Computed values

InAlB2SbP3 in Pmm2, no. 25 / BLYP (remark: doubtful: it includes the strain energy of another functional's geometry) / energy of mixing from InAlB2P4 and InAlB2Sb4 in the Pmm2 structure 41.47 meV/atom